Computed values

1. rhombohedral ordered AlP0.5As0.25Sb0.25 [R3m, #160], on the lattice of Ga4P2AsSb: PBE lowest optical phonon frequency at Γ (imaginary shown as negative) 50.85 cm^-1
2. 3R-gallium(II) selenide: PBE+D3(BJ) lowest optical phonon frequency at Γ (imaginary shown as negative) 55.09 cm^-1
3. B2 W0.5Mo0.5, +0.75% biaxial strain in the (001) plane: PET-MAD-S 1.6 (machine-learned potential) lowest optical phonon frequency at Γ (imaginary shown as negative) 174.0 cm^-1
4. B2 HgLi, +1.5% uniaxial strain along [110]: PET-OMat-S (machine-learned potential) lowest optical phonon frequency at Γ (imaginary shown as negative) 229.7 cm^-1
5. CaLa2SnO6 [R-3], at 3 GPa: PBEsol lowest optical phonon frequency at Γ (imaginary shown as negative) 92.50 cm^-1, direction-averaged optical dielectric constant 4.511, zero-frequency electronic refractive index (directional average) 2.124, double refraction (ne − no) -0.088
6. cubic BaFBr [F-43m, #216], at 4 GPa: SevenNet-0+D3(BJ) (machine-learned potential) lowest optical phonon frequency at Γ (imaginary shown as negative) 102.0 cm^-1
7. tetragonal ordered Ba0.5Sr0.5Cl2 [P4/mmm, #123]: PET-MAD-S 1.6 (machine-learned potential) lowest optical phonon frequency at Γ (imaginary shown as negative) 73.01 cm^-1
8. Pt3Cu [Pmmm], at 5 GPa: MEAM (force field) lowest optical phonon frequency at Γ (imaginary shown as negative) 91.58 cm^-1
9. cubic chromium disilicide [Fm-3m, #225]: PW91 lowest optical phonon frequency at Γ (imaginary shown as negative) 239.8 cm^-1
10. hexagonal tantalum phosphide [P-6m2, #187], +2.4% biaxial strain in the (0001) plane: PBE lowest optical phonon frequency at Γ (imaginary shown as negative) 320.6 cm^-1
11. tetragonal bismuth oxide bromide, +0.75% uniaxial strain along [100]: optB88-vdW lowest optical phonon frequency at Γ (imaginary shown as negative) 52.13 cm^-1
12. trigonal ordered AlP0.5As0.5 [P3m1, #156], +2% uniaxial strain along [0001]: LDA lowest optical phonon frequency at Γ (imaginary shown as negative) 50.70 cm^-1, direction-averaged optical dielectric constant 8.923
13. rhombohedral cesium hexafluorobismuthate [R-3, #148]: PBE lowest optical phonon frequency at Γ (imaginary shown as negative) 47.94 cm^-1, direction-averaged optical dielectric constant 2.197, zero-frequency electronic refractive index (directional average) 1.482, double refraction (ne − no) 0.010
14. trigonal ordered Al0.25Ga0.75N [P3m1, #156], -0.75% uniaxial strain along [11-20]: r2SCAN lowest optical phonon frequency at Γ (imaginary shown as negative) 110.4 cm^-1
15. orthorhombic CuCoGe2 [Pnnm, #58]: PET-OMat-S (machine-learned potential) lowest optical phonon frequency at Γ (imaginary shown as negative) 62.89 cm^-1
16. BaSrHf2O6 [R3m]: MACE-MPA-0 (machine-learned potential) (remark: doubtful) lowest optical phonon frequency at Γ (imaginary shown as negative) -117.8 cm^-1
17. tetragonal Pd2CaAs2 [I4/mmm, #139], -3% biaxial strain in the (001) plane: PBEsol lowest optical phonon frequency at Γ (imaginary shown as negative) 69.62 cm^-1
18. hexagonal ScBaGeH [P-6m2, #187]: PBE lowest optical phonon frequency at Γ (imaginary shown as negative) -77.37 cm^-1
19. Ga3AlAs4 [Pmm2]: PET-OMAD-S (machine-learned potential) lowest optical phonon frequency at Γ (imaginary shown as negative) 66.36 cm^-1
20. trigonal Zn2HgSeTe2 [P3m1, #156], +4.5% biaxial strain in the (10-10) plane: PET-OMAD-S (machine-learned potential) lowest optical phonon frequency at Γ (imaginary shown as negative) 28.68 cm^-1
21. In2NP [Pmc21]: SevenNet-l3i5+D3(BJ) (machine-learned potential) lowest optical phonon frequency at Γ (imaginary shown as negative) 58.61 cm^-1
22. cubic Ag3Ni [Pm-3m, #221]: PBE lowest optical phonon frequency at Γ (imaginary shown as negative) 107.8 cm^-1
23. trigonal Sn4CuAg3 [P-3m1, #164]: PBEsol lowest optical phonon frequency at Γ (imaginary shown as negative) 54.52 cm^-1
24. L21 AlFe2V: WC lowest optical phonon frequency at Γ (imaginary shown as negative) 253.5 cm^-1
25. rhombohedral ordered CdS0.2Se0.4Te0.4 [R3m, #160]: PET-OMat-S (machine-learned potential) lowest optical phonon frequency at Γ (imaginary shown as negative) -75.34 cm^-1
26. wurtzite magnesium telluride, +0.75% biaxial strain in the (0001) plane: optB88-vdW lowest optical phonon frequency at Γ (imaginary shown as negative) 49.95 cm^-1
27. RhIrO4 [Cmmm], at 16 GPa: PET-OMAD-S (machine-learned potential) lowest optical phonon frequency at Γ (imaginary shown as negative) 96.03 cm^-1
28. orthorhombic ordered Cd0.5Zn0.5F2 [Cmmm, #65], at 3 GPa: PBEsol+D3 lowest optical phonon frequency at Γ (imaginary shown as negative) -83.06 cm^-1
29. tetragonal InYN2 [P4/nmm, #129]: PBE lowest optical phonon frequency at Γ (imaginary shown as negative) 89.21 cm^-1
30. w-boron nitride [P6_3mc, #186], -3% biaxial strain in the (10-10) plane, other dimensions held: PET-OMAD-S (machine-learned potential) lowest optical phonon frequency at Γ (imaginary shown as negative) 432.6 cm^-1
31. rhombohedral ordered Hg0.2Zn0.8S0.6Se0.4 [R3m, #160]: PET-MAD-S 1.6+D3(BJ) (machine-learned potential) lowest optical phonon frequency at Γ (imaginary shown as negative) 24.16 cm^-1
32. Cd2Hg2SeTe3 [Cm]: Stillinger-Weber (force field) lowest optical phonon frequency at Γ (imaginary shown as negative) 46.69 cm^-1